First-principles data

In6TeS5, sheet / PET-OMAD-S (machine-learned potential) (remark: doubtful: the cell and its end members may not have kept one structure) / mixing energy relative to isostructural InTe and InS sheets: 6.766 meV per atom